{"compound": "Ru(0001), with a full layer of H in fcc hollows", "system": "F atom (in ClF; bonded to Cl) of reacted ClF3 (split into ClF2 (on Ru) and F (on Ru)), coverage 0.99 per nm²", "method": "r2SCAN on r2SCAN+rVV10 geometries", "remark": "other products may be lower", "ground-state QTAIM charge of F [e]": -0.47, "F Bader charge (core-hole state, incl. hole charge) [e]": 0.03, "extra electrons in the adsorbate's Bader volumes with the core hole relative to the ground state (overestimate of charge transfer)": 0.73}
{"compound": "bare, unpassivated (110) RuAl", "system": "surface Ru atom (bonded to H, 6 Al and 4 Ru, and to Cl of the adsorbate; 0.1 Å above the adsorbate-free surface's top heavy atom) beside reacted HCl (split into Cl (on Al and Ru) and H (on Ru)), coverage 1.00 per nm²", "method": "r2SCAN on r2SCAN+rVV10 geometries", "remark": "other products may be lower", "ground-state QTAIM charge of Ru [e]": -1.32, "Ru Bader charge (core-hole state, incl. hole charge) [e]": -1.23}
{"compound": "RuAl6", "space_group": "Cmcm", "system": "r2SCAN structure, axes b < a < c", "method": "r2SCAN with spin–orbit coupling + Boltzmann transport with a constant mean free path", "remark": "the same calculation in r2SCAN missed its lab check; so anisotropic that a polycrystal's value can lie far from the mean", "apparent carrier concentration from the magnitude of the mean Hall coefficient at 295 K [×10²² cm⁻³]": 2.34, "μ_Hall/ℓ (T = 295 K, MFP ℓ in nm) [cm² V⁻¹ s⁻¹]": 1.07}
{"compound": "aqueous-phase oxidation of the Ge-H bond in the Ge(GeH3)3-H cluster model of Ge by the HO2⁻ anion", "system": "3 further explicit waters, etchant at 1 mol/L, one-step oxidation", "method": "PBE0-D3(BJ)/SMD//B3LYP-D4", "remark": "this method missed its lab check; the change with temperature is unreliable; ωB97M-V's barriers for Ge and SiGe are far above those from measured etch rates", "decadic logarithm of the Eyring–Polanyi rate per bond in s⁻¹ at 80 °C with etchant at 1 mol dm⁻³": -3.8}
{"compound": "amorphous In-Ga-Zn-O (In:Ga:Zn = 1:1:4)", "system": "O atom (bonded to 1 In and 2 Zn; 3.11 Å from the defect) at interstitial H (charge -1; as a hydroxyl; nearest metals Zn at 2.2 Å, Zn at 2.3 Å, In at 2.5 Å, Zn at 2.7 Å and Zn at 2.9 Å)", "method": "HSE06 on r2SCAN geometries", "remark": "such values missed their lab check; a learned potential made the glass; metals trap two of the electrons, and in HSE06 such forms are almost never as stable as charge +1; includes a lasting rearrangement of the glass", "¹⁷O QCC (C_Q) [MHz]": 3.93}
{"compound": "cyclo[CH2CH2CHCHCH] adsorbed on Pt(111)", "method": "RPBE//rev-vdW-DF2", "remark": "the same calculation in rev-vdW-DF2 missed its lab check", "formation energy ΔEf with respect to gaseous CH4 and H2 [eV]": 5.32}
{"compound": "hydrogenated amorphous silicon carbonitride (SiCN:H) with 39% H (modelled as Si36N22C28H54)", "system": "reaction Si-CH3 + NH3 → Si-NH2 + CH4 of one molecule with one Si-CH3 bond, at one 1.87 Å bond picked for a low transition state, with the attacked Si bonded to 2 N and 2 C, and the leaving C to 3 H and 1 Si at angles of 109°, 110° and 114° to the bond", "method": "r2SCAN on r2SCAN+rVV10 geometries", "remark": "barely checked against measurements; the glass is a bond-switching model; probably about 0.2 eV too low, to judge by coupled cluster on molecules", "transition-state energy relative to the gas-phase molecule and pristine glass [eV]": 1.77, "activation energy Ea from the lowest-energy pre-reaction state at the bond [eV]": 1.84}
{"compound": "reaction OCH2CF3(g) → CF3CHO(g) + H(g)", "system": "parent molecule: 2,2,2-trifluoroethoxyl radical", "method": "PBE0-D3(BJ)//ωB97X-D3(BJ)", "remark": "not checked against measurements", "bond strength (BDE, 0 K) [eV]": 1.15}
{"compound": "non-crystalline Ga-Zn oxide of metal composition Ga:Zn = 1:1", "system": "Ga atom (bonded to 4 O; 3.94 Å from the defect) at interstitial H (charge -1; as H on metal; nearest metals Zn at 1.7 Å, Zn at 1.9 Å, Ga at 2.4 Å, Ga at 3.2 Å and Zn at 3.3 Å)", "method": "r²SCAN", "remark": "such values missed their lab check; a learned potential made the glass; usually not the lowest form at this charge", "gallium-71 quadrupolar coupling C_Q [MHz]": -20.2, "electric-field-gradient (EFG) asymmetry η": 0.80}
{"compound": "Al(N(CH3)2)(C2H5)* → Al(C2H5)* + N(CH3)2* on the Al-terminated Al3Ta(110) surface", "method": "rev-vdW-DF2", "remark": "this method missed its lab check", "transition-state energy relative to the adsorbed reactant [eV]": 0.94}
{"compound": "unsupported (010) nanosheet comprising 6 cationic layers of orthorhombic Pca21-ZrO2", "system": "polar axis c, with 2 × (O replaced by NH) on each face per 27 Å² cell", "method": "HSE06 on r2SCAN+rVV10 geometries", "remark": "this method missed its lab check; sensitive to the arrangement of H; the k-mesh can miss a band edge", "ionisation potential from the bulk valence band maximum averaged over the two faces [eV]": 6.88}
{"compound": "wurtzite-structure GaN containing 33.3 at.% calcium and 16.7 at.% tantalum relative to total cations", "system": "stress-free, one quasi-random Ga24Ca16Ta8N48 cell", "method": "r2SCAN+rVV10", "effective coordination number of Ga": 3.6, "mean bond length of gallium atoms [Å]": 1.952, "effective coordination number of Ta": 3.9, "mean bond length of tantalum atoms [Å]": 1.956, "effective coordination number of Ca": 3.9, "mean bond length of calcium atoms [Å]": 2.299}
{"compound": "Ni5Al3", "space_group": "Cmmm", "system": "Ni vacancy (V(Ni)), with the a axis shorter than b", "method": "r²SCAN", "remark": "not checked against measurements", "pressure derivative of the migration enthalpy, ∂Hm/∂p, for hops along c [Å^3]": 3.2, "harmonic TST attempt frequency (Vineyard) for hops along c [THz]": 9.8, "magnitude of the imaginary frequency at the saddle point along c [THz]": 4.5}
{"compound": "fragmentation of adsorbed CH3N(CH3)CH2CN(CH2)CH3 into CH3N(CH2)CCH2 and N(CH3)2 adspecies on Si-terminated NiSi2(111)", "method": "optB88-vdW//rev-vdW-DF2", "remark": "not checked against measurements", "ΔE_rxn (species adsorbed separately) [eV]": -0.53}
{"compound": "ferroelectric lithium niobate", "system": "interstitial W (W(i))", "method": "r²SCAN", "net atomic charge of W from Bader analysis, defect charge state 0 [e]": 1.68}
{"compound": "first transition state in the aqueous cleavage of the Si-O bond of Si(OH)3-OAl(OH)3⁻ (a cluster model of a silicate of Al) by OH⁻", "system": "3 further explicit waters, etchant at 1 mol/L, associative path; at this point: Si-O forms", "method": "B3LYP-D4/C-PCM", "remark": "continuum solvation is poor at so high a charge", "Si–O distance to the leaving group [Å]": 1.603, "magnitude of the imaginary frequency ν‡ [cm^-1]": 229, "length of the partially formed Si-O bond [Å]": 2.318, "angle θ between the incipient bond and the bond to the leaving group (LG) [deg]": 85}
{"compound": "amorphous In-Ga-Zn-O (In:Ga:Zn = 1:4:1)", "system": "H atom (neighbours Ga at 1.65 Å (which has 3 O), Ga at 1.88 Å (3 O); nearest O at 2.63 and 2.76 Å) at an O vacancy holding one H (charge 0; as H on metal; the missing O was bonded to 2 Ga and 1 Zn; nearest metals Ga at 1.7 Å, Ga at 2.0 Å, Zn at 2.2 Å, Ga at 3.3 Å and Ga at 3.3 Å)", "method": "LAK on r2SCAN geometries", "remark": "not checked against measurements; a learned potential made the glass; it may ionize in a larger cell; this form is never the stable one in HSE06", "A_iso(¹H) [MHz]": 75, "principal ¹H hyperfine coupling constant of least magnitude [MHz]": 62.0, "¹H hyperfine interaction along the principal axis of second-strongest coupling [MHz]": 64.0, "¹H hyperfine coupling tensor principal component (largest in magnitude) [MHz]": 100}
{"compound": "amorphous organosilicate dielectric (SiCOH) with a CH2 bridge fraction of 0.25 (model composition Si32C16O48H32)", "system": "one NO molecule, at one cell's lowest site, centred 2.94 Å from the nearest atom of the undisturbed glass, closest contact N to H 2.64 Å, at rest", "method": "r2SCAN+rVV10", "remark": "the glass is a bond-switching model; the search can miss sites where the gas takes an electron or reacts", "highest harmonic frequency of the guest (host atoms fixed) [cm^-1]": 1970, "2nd largest harmonic wavenumber of the guest species with the host immobilized [cm^-1]": 130, "ω_harm of the guest (3rd highest mode, fixed host) [cm^-1]": 70, "4th highest harmonic frequency from the guest-only partial Hessian [cm^-1]": 60, "5th highest harmonic frequency from the guest-only partial Hessian [cm^-1]": 50, "6th highest harmonic frequency from the guest-only partial Hessian [cm^-1]": 40}
{"compound": "amorphous In-Ga-Zn-O (In:Ga:Zn = 1:3:2)", "system": "O atom (neighbours Ga at 1.89 Å (which has 4 O), Zn at 1.97 Å (4 O), Ga at 2.01 Å (5 O), In at 2.23 Å (5 O); 3.13 Å from the defect) at an O vacancy (charge +2; the missing O was bonded to 2 In and 1 Zn; nearest metals In at 2.2 Å, In at 2.5 Å, Zn at 2.7 Å, Ga at 3.4 Å and Ga at 3.5 Å), 1 eV broadening, energy scale calibrated to ZnO's measured peak", "method": "LAK with a full core hole on r2SCAN geometries", "remark": "not checked against measurements; a learned potential made the glass; includes a lasting rearrangement of the glass", "O K-edge XAS peak cross-section (1st of 2 peaks) [Mb]": 1.13, "O K-edge absorption cross section at the 2nd of 2 peaks [Mb]": 0.63}
{"compound": "GaN(0001), with three F for every four top Ga atoms", "system": "etch step *GaF2 + *N + HF(g) + HF(g) → *GaF2-F + *N-H + HF(g) (HF splitting its H-F bond over GaF2 and N, with a second HF as the proton's relay), 1.05 nm² cell", "method": "r2SCAN+rVV10", "remark": "not checked against measurements; a barrierless path may exist; a higher saddle may lie on the way; the polar slab has an unscreened field; the saddle covers only a later part of the step", "activation energy from the adsorbed state [eV]": 2.24, "ETS − E_separated reactants [eV]": -0.36}
{"compound": "SiBr2Cl_ads → SiBr2_ads + Cl_ads on silicon-terminated TiSi2(111) with the C54 structure", "method": "rev-vdW-DF2", "remark": "this method missed its lab check", "transition-state energy relative to the adsorbed reactant [eV]": 0.21}
{"compound": "bare W(110) surface", "system": "(cyclopentadienyl)trimethoxohafnium adsorbed on a full inhibitor layer of acetylacetone (enol) (bound by Hacac → C5H7O2* + ½ H2; 2.7 per nm²), 1.48 nm² cell", "method": "r2SCAN+rVV10", "minimum Hf(molecule)–H(inhibitor) distance [Å]": 2.91, "height of the precursor Hf atom above the topmost heavy atom of the undisturbed layer [Å]": 3.4, "Bader charge of the adsorbate [e]": 0.00}
{"compound": "gas-phase reaction MoOF4 + cyclo[NHSiH2NHSiH2] → MoO(NHSiH2NHSiH2F)F3", "system": "second reactant: a molecular model of a silazane ring of two Si; surface modeled: silicon nitride", "method": "ωB97X-D3(BJ)", "bond length r(Mo–F) (reactant 1, reacting bond) [Å]": 1.84, "Mayer bond order in reactant 1 of the Mo–F bond involved in the reaction": 0.90, "first reactant's Hirshfeld charge on molybdenum [e]": 1.13}
{"compound": "non-crystalline In-Zn oxide of metal composition In:Zn = 1:1", "system": "O atom (bonded to 1 In and 3 Zn; 3.57 Å from the defect) at interstitial H (charge +1; as a hydroxyl; nearest metals Zn at 2.4 Å, In at 2.5 Å, Zn at 2.6 Å, In at 2.6 Å and In at 2.7 Å)", "method": "r²SCAN", "remark": "not checked against measurements; a learned potential made the glass; without the cell's charged background, about 0.2 eV higher per unit of positive charge; with the core hole its sign may differ", "initial-state O 1s core-level binding energy shift relative to the O average in the defect-free film [eV]": -0.27, "initial-state ΔBE(O 1s) vs. the same atom without the defect [eV]": 0.37}
{"compound": "gas-phase electron-impact dissociative ionization InCl2(AsH3) + e⁻ → AsH3⁺ + InCl2 + 2e⁻", "method": "r2SCAN-D4//ωB97X-D3(BJ)", "remark": "not checked against measurements", "minimum energy thermochemically required for the reaction at 0 K [eV]": 10.09}
{"compound": "normal Si-O bond near the amorphous SiO2/amorphous InGaZnO4 interface (model 2)", "system": "2.1 Å into the amorphous SiO2 from interface 1, total charge 0, reaction: Si-O + a free H atom → Si• + H-O", "method": "HISS", "remark": "one path at one site in one model; an end point may not be fully relaxed; the path dips below its end; not checked against measurements", "energy of the final state relative to the neutral site alone and a free H atom [eV]": 0.56}
{"compound": "gaseous NOI⁺", "system": "doublet, cation of: iodooxonitrogen", "method": "ωB97X-D3(BJ)", "d(N–O) [Å]": 1.080, "d(N–I) [Å]": 2.747, "bond angle ∠(I–N–O) [deg]": 116}
{"compound": "amorphous SiO2 with 4.1 OH per nm²", "system": "(dimethylamino)dimethyl(octyl)silane adsorbed, 2.90 nm² cell", "method": "r2SCAN+rVV10", "remark": "not checked against measurements; crowded by its periodic images; one patch of a glass that a learned potential made; the slab has a lower form", "molecular adsorption energy, E(surface + molecule) − E(surface) − E(molecule) [eV]": -1.35}
{"compound": "LaNiIn4", "space_group": "Cmcm", "system": "r2SCAN structure, axes a < c < b", "method": "r²SCAN", "ρ₀λ product along a (constant mean free path approximation) [×10⁻¹⁶ Ω m²]": 15.8, "ρλ along the b axis at constant λ [×10⁻¹⁶ Ω m²]": 30.1, "(ρ₀λ)_c, constant mean free path [×10⁻¹⁶ Ω m²]": 17.8, "resistivity × mean free path (constant MFP, based on direction-averaged conductivity) [×10⁻¹⁶ Ω m²]": 19.6}
{"compound": "benzotriazole adsorbed on a free monolayer of MoS2", "system": "coverage 0.72 per nm², intact", "method": "ωB97M-V//r2SCAN+rVV10", "remark": "not checked against measurements", "adsorption energy, defined as E(adsorbate/surface) − E(surface) − E(free adsorbate) [eV]": -0.78}
{"compound": "amorphous In-Ga oxide (In:Ga = 3:1)", "system": "O atom (bonded to 4 In; 3.58 Å from the defect) at interstitial H (charge +1; as a hydroxyl; nearest metals In at 2.4 Å, Ga at 2.6 Å, In at 2.7 Å, In at 2.9 Å and Ga at 3.2 Å)", "method": "LAK on r2SCAN geometries", "remark": "such values missed their lab check; a learned potential made the glass", "¹⁷O QCC (C_Q) [MHz]": 3.81}
{"compound": "amorphous InGaZnO4 of low density (4.75 g/cm³)", "system": "Ga atom (bonded to 4 O at 1.82 to 1.88 Å) (the higher in coupling of 2 such), defect-free, quenched sample 4", "method": "LAK on r2SCAN geometries", "remark": "such values missed their lab check; a learned potential made the glass; the sign means little, as η is near 1", "gallium-71 quadrupolar coupling C_Q [MHz]": 16.1}